DFT results

When Mg2GeSe4 (space group Fd-3m) (+0.75% biaxial strain in the (001) plane) is calculated with r2SCAN meta-GGA, the ρ_calc is 4.478 g/cm³, the avg. NN distance r_NN is 2.492 angstrom, the shortest Mg nearest-neighbour distance is 2.682 angstrom, the maximum first-shell Mg–neighbour separation r_max is 2.702 angstrom and the relative change in the (001) interplanar spacing is -0.812 %.
We ran PET-MAD-S 1.6 (machine-learned potential) on HgKCl3 (space group Pm-3m, No. 221) and found that its polycrystalline longitudinal elastic wave velocity v_l is 3.517 km/s, its transverse sound velocity v_t of the polycrystalline aggregate is 1.751 km/s and its θ_D from elastic constants is 189.9 K.
When S (space group P3221, No. 154) (under biaxial strain of +1.5% in the (11-20) plane) is calculated with B3LYP, the theoretical minimum direct band gap is 3.720 eV.
We ran DFT (PBEsol) on Rh5IrCe2B2 (space group I4/mmm, No. 139) (remark: doubtful) and found that its average DOS within approximately ±0.2 eV of the Fermi level is 2.118 states/eV per atom.